{"compound": "Q³ α-cristobalite SiO₂(101) surface (4.9 SiOH nm⁻²)", "system": "band of the Mo-S stretch of SH bonded to Mo (mixed with the Mo-Cl stretch of Cl bonded to Mo; one mode per cell) at the reacting site after the step O-MoCl4* + H2S → O-MoCl3(SH)* + HCl (earlier: MoCl5 binds at O-H and loses Cl as HCl), 1.6 nm² surface cell", "method": "r²SCAN+rVV10", "remark": "such values missed their lab check in r2SCAN+rVV10; the product may have lower forms", "harmonic frequency [cm^-1]": 430, "harmonic band position after H → D exchange [cm^-1]": 431}
{"compound": "α-quartz GeO₂", "space_group": "P3₁21", "system": "Al–N complex (Al(Ge)–N(O)), charge +1, C1 symmetry, local vibrational mode: the 3rd highest of 5 found about its light atoms, in a phonon gap", "method": "DFT-r2SCAN", "remark": "its lab check passed, but had no case like this", "harmonic vibrational frequency [cm^-1]": 418, "harmonic vibrational frequency with the defect's ¹⁴N replaced by ¹⁵N [cm^-1]": 415}